First-principles data

## clean wz-ZnO(10-10) surface, surface O atom (bonded to 2 Zn, and to Si of the adsorbate; 0.2 Å above the adsorbate-free surface's top heavy atom) beside reacted SiH2I2 (split into H2ISi (on O and Zn) and I (on Zn)), surface concentration Γ = 0.75 nm⁻²
r2SCAN on r2SCAN+rVV10 geometries results
remark: other products may be lower
Bader charge of O (ground state): -1.50 e
Bader charge of O (with the core hole, counting its charge): -0.90 e

## (101) face of alpha-cristobalite SiO2 carrying 4.9 hydroxyls per square nanometre as single silanols, surface O atom (bonded to H and Si, and to Y of the adsorbate; donating an H bond to O; 0.1 Å below the adsorbate-free surface's top heavy atom) beside the adsorbed product of the step O-H* + Y(MeCp)3 → O-Y(MeCp)2* + MeCpH, surface concentration Γ = 0.61 nm⁻²
r2SCAN on r2SCAN+rVV10 geometries results
remark: the product may have lower forms
Bader charge of O (ground state): -1.49 e
Bader charge of O (with the core hole, counting its charge): -0.91 e

## zircon-type ZrSiO4, H-La pair (H_i–La_Zr), charge 0, atom: O with 1 H at 0.99 Å, 1 Si at 1.70 Å, 1 Zr at 2.37 Å and 1 La at 2.59 Å, 1.0 Å from the defect
r²SCAN results
Bader charge of O (ground state): -1.49 e
change in the Bader charge of O (from the perfect crystal): -0.01 e

## hydroxylated α-Al2O3(0001) (15.3 bridging OH/nm²), O atom (in C4H10AlO3; bonded to H, O and Al; donating an H bond to O) of the adsorbed product of the step O-AlEt2* + O3 → O-AlEt(CH2CH2-OOOH)* (earlier: AlEt3 monomer binds at O-H and loses Et as C2H6), surface concentration Γ = 0.73 nm⁻²
r2SCAN on r2SCAN+rVV10 geometries results
remark: the product may have lower forms
Bader charge of O (ground state): -0.76 e

## hydroxylated (-111) surface of monoclinic HfO2 with 2.3 terminal and 2.3 bridging OH groups per nm², surface O atom (bonded to 3 Hf, and to Co of the adsorbate; 1.3 Å below the adsorbate-free surface's top heavy atom) beside the adsorbed product of the step O-H* + CoCp2 → O-Co(C5H5)* + CpH, surface concentration Γ = 0.76 nm⁻²
r2SCAN on r2SCAN+rVV10 geometries results
remark: the product may have lower forms
Bader charge of O (ground state): -1.30 e

## monoclinic ZrO2 (P21/c), Al on Zr's site next to Y on Zr's site, charge -2
r²SCAN results
Bader charge of O (one atom 0.8 Å from the defect's centre): -1.45 e
Bader charge of O (one atom 2.2 Å from the defect's centre): -1.38 e
Bader charge of O (one atom 2.4 Å from the defect's centre): -1.40 e
Bader charge of O (one atom 2.5 Å from the defect's centre): -1.37 e
Bader charge of Zr (one atom 2.9 Å from the defect's centre): 2.64 e
Bader charge of Zr (one atom 3.0 Å from the defect's centre): 2.65 e

## sandwich of non-crystalline Al2O3 between TiN(001) slabs (oxygen content raised by 5.2 atoms per nm²), O atom (bonded to 4 Al at 1.84 to 2.18 Å; 2.9 Å from the defect's centre; 5.0 Å into the amorphous Al2O3 from the electrode's outer plane) at an O vacancy (2.1 Å into the amorphous Al2O3 from the electrode's outer plane) in a stack
r²SCAN results
remark: one small model of the interface; the stack has a lower, rebuilt form
Bader charge of O (ground state): -1.74 e
gain of electrons on the atom with a core hole (in the bands within about 1 eV of the Fermi level): 0.01

## β-gallium(III) oxide, C-Be pair (CO–BeGa), +1 charge state, on the oxygen site coordinated by 3 Ga at 1.84 to 1.94 Å and the gallium site coordinated by 4 O at 1.84 to 1.87 Å
r²SCAN results
Bader charge of O (one atom 1.9 Å from the defect's centre): -1.22 e
Bader charge of O (mean over 2 atoms 2.3 Å from the defect's centre): -1.44 e
Bader charge of Ga (one atom 2.3 Å from the defect's centre): 1.67 e
Bader charge of O (one atom 2.8 Å from the defect's centre): -1.30 e
Bader charge of O (one atom 2.9 Å from the defect's centre): -1.28 e
Bader charge of Ga (one atom 2.9 Å from the defect's centre): 1.93 e

## HfSiO4 (hafnium orthosilicate) (#141), P-B pair (PSi–BSi), charge state 0
r²SCAN results
Bader charge of O (one atom 3.3 Å from the defect's centre, the higher in value of 2 sorts there): -1.42 e
Bader charge of Hf (one atom 4.0 Å from the defect's centre): 2.73 e
Bader charge of O (one atom 4.1 Å from the defect's centre): -1.49 e
Bader charge of Hf (one atom 4.1 Å from the defect's centre): 2.74 e
Bader charge of O (one atom 4.2 Å from the defect's centre): -1.48 e

## hexagonal lanthana (#164), Sc dopant on a La site (ScLa), charge 0, atom: O with 5 La at 2.51 to 2.75 Å and 1 Sc at 3.23 Å, 3.2 Å from the defect
r²SCAN results
Bader charge of O (ground state): -1.43 e
change in the Bader charge of O (from the perfect crystal): 0.01 e

## bare Al(111), O atom (in C5H7O2; bonded to C, and to Al of the surface; one of 2 alike) of the adsorbed product of the step Cu(acac)2 → Cu(acac)* + acac*, coverage 0.91 per nm²
r2SCAN on r2SCAN+rVV10 geometries results
remark: the product may have lower forms
Bader charge of O (ground state): -1.39 e
Bader charge of O (with the core hole, counting its charge): -0.85 e
adsorbate's gain of Bader electrons with the core hole (which overstates the charge transfer): 0.76

## Ir(111)-(2×2)-O (θ = 1/4, fcc sites), surface O atom (bonded to H, and to Si of the adsorbate; 1.9 Å above the adsorbate-free surface's top heavy atom) beside reacted SiH3(NMe2) (split into C2H7NSi (on Ir and O), H (on Ir) and OH (with O from the slab, with no bond to the surface)), surface concentration Γ = 0.98 nm⁻²
r2SCAN on r2SCAN+rVV10 geometries results
remark: other products may be lower
Bader charge of O (ground state): -1.44 e
Bader charge of O (with the core hole, counting its charge): -0.91 e

## amorphous InGaZnO4 surface with OH at an areal density of 6.9 nm⁻², surface O atom (bonded to H and Ga, and to In of the adsorbate; donating an H bond to O; 1.5 Å below the adsorbate-free surface's top heavy atom) beside intact adsorbed In(NMe2)3, surface concentration Γ = 0.86 nm⁻²
r2SCAN on r2SCAN+rVV10 geometries results
remark: one small patch, and a learned potential made the glass; the surface is metastable, as it has a lower form
Bader charge of O (ground state): -1.30 e
Bader charge of O (with the core hole, counting its charge): -0.83 e

## ordered Hf0.5Zr0.5O2 (#7), H-Y pair (H_i–Y_Hf), 0 charge state, polar o-phase, Hf and Zr ordered on alternate (001) planes
r²SCAN results
Bader charge of O (one atom 1.1 Å from the defect's centre): -1.36 e
Bader charge of O (one atom 2.0 Å from the defect's centre): -1.36 e
Bader charge of O (one atom 2.2 Å from the defect's centre): -1.35 e
Bader charge of O (one atom 2.4 Å from the defect's centre): -1.32 e
Bader charge of Zr (one atom 2.7 Å from the defect's centre): 2.65 e
Bader charge of O (one atom 2.8 Å from the defect's centre): -1.34 e

## MgO (magnesia), Sc-Li pair (ScMg–LiMg), charge state 0
r²SCAN results
Bader charge of O (mean over 2 atoms 1.5 Å from the defect's centre): -1.58 e
Bader charge of O (mean over 2 atoms 2.6 Å from the defect's centre, the lower in value of 2 sorts there): -1.66 e
Bader charge of O (mean over 2 atoms 2.6 Å from the defect's centre, the higher in value of 2 sorts there): -1.60 e
Bader charge of O (mean over 2 atoms 3.3 Å from the defect's centre): -1.66 e
Bader charge of O (mean over 2 atoms 3.4 Å from the defect's centre): -1.61 e
Bader charge of Mg (mean over 3 atoms 3.8 Å from the defect's centre): 1.67 e

## OH- and H-passivated Ge(100)-2×1 (one of each per dimer, OH lining one side of the row and H the other), surface O atom (bonded to H and Ge, and to In of the adsorbate; 0.3 Å above the adsorbate-free surface's top heavy atom) beside reacted InMe3 (split into C2H6In (on O) and CH3 (on Ge)), surface concentration Γ = 0.78 nm⁻²
r2SCAN on r2SCAN+rVV10 geometries results
remark: other products may be lower
Bader charge of O (ground state): -1.27 e
Bader charge of O (with the core hole, counting its charge): -0.81 e

## cubic Sc2O3 (Ia-3), Mg on Sc's site next to a vacancy of O, charge +1, on the Sc site with 6 O at 2.08 to 2.16 Å
r²SCAN results
Bader charge of O (mean over 2 atoms 2.0 Å from the defect's centre): -1.44 e
Bader charge of O (one atom 2.4 Å from the defect's centre): -1.42 e
Bader charge of O (one atom 2.6 Å from the defect's centre): -1.41 e
Bader charge of Sc (mean over 2 atoms 2.8 Å from the defect's centre): 2.03 e
Bader charge of O (one atom 3.0 Å from the defect's centre): -1.41 e
Bader charge of O (one atom 3.1 Å from the defect's centre): -1.40 e

## alpha-stannous oxide, vacancy-Y pair (VSn–YSn), charge state -1
r²SCAN results
Bader charge of O (one atom 4.2 Å from the defect's centre, the higher in value of 2 sorts there): -1.29 e
Bader charge of O (one atom 4.5 Å from the defect's centre): -1.36 e
Bader charge of Sn (one atom 4.5 Å from the defect's centre): 1.33 e
Bader charge of O (one atom 4.9 Å from the defect's centre): -1.31 e

## clean anatase TiO2(101), O atom (in C3H7O; bonded to C, and to Ti of the surface) of the adsorbed product of the step Ti(OiPr)4 → Ti(OiPr)3* + OiPr*, surface concentration Γ = 0.86 nm⁻²
r2SCAN on r2SCAN+rVV10 geometries results
remark: the product may have lower forms
Bader charge of O (ground state): -1.09 e
Bader charge of O (with the core hole, counting its charge): -0.69 e
adsorbate's gain of Bader electrons with the core hole (which overstates the charge transfer): 0.34

## bare C54-TiSi2(001), O atom (bonded to 2 Si and Ti of the surface) of reacted SO2 (split into 2 × O (on Si and Ti) and S (on Si and Ti)), coverage 0.64 per nm²
r2SCAN on r2SCAN+rVV10 geometries results
remark: the thin slab distorts; the surface is metastable, as it has a lower form; other products may be lower
Bader charge of O (ground state): -1.61 e
Bader charge of O (with the core hole, counting its charge): -1.02 e
adsorbate's gain of Bader electrons with the core hole (which overstates the charge transfer): 0.41

## h-boron nitride (#194), O-N pair (ON–NB), at the measured lattice, charge -1, atom: O with 2 B at 1.37 Å, part of the defect
r²SCAN results
Bader charge of O (ground state): -1.59 e